Computed values

At the HSE06-D3(BJ)//r²SCAN+rVV10 with a ωB97M-V cluster correction level, the etch step (*O)3SiH + HF(g) + H2O(g) → (*O)2SiHF + *OH + H2O(g) (HF breaking the Si-O back bond, with H2O as the proton's relay) on α-cristobalite SiO2(101) with 4.9 Si-H per nm² (A_cell = 1.63 nm²) (remark: not checked against measurements) shows a co-adsorption energy of the two reactant molecules (negative if bound) of -0.74 eV, a ΔE_rxn with reactants and products at infinite separation of 0.09 eV and an adsorbed product complex energy with respect to the isolated reactants of -0.38 eV.